PBEsol+DMFT gives a (010) slab of MgPtPd₄ [Cmmm] (film thickness 17.4 Å) a largest persistent d-electron local moment in the paramagnet of 0.075 μB, a max. instantaneous d moment of 0.652 μB and a QP mass enhancement of 1.076.